Simulation summary

MACE-MPA-0 (machine-learned potential) run on Au₂Na₅KO₂ in I4/mmm (remark: doubtful: the cell and its end members may not have kept one structure) finished: mixing enthalpy with respect to Pm3̄m K₃AuO and Pm3̄m Na₃AuO = 8.887 meV atom⁻¹
GGA-PBEsol run on AuNa₂KO in P4/mmm (remark: doubtful: the cell and its end members may not have kept one structure) finished: mixing enthalpy with respect to Pm3̄m K₃AuO and Pm3̄m Na₃AuO = 21.64 meV atom⁻¹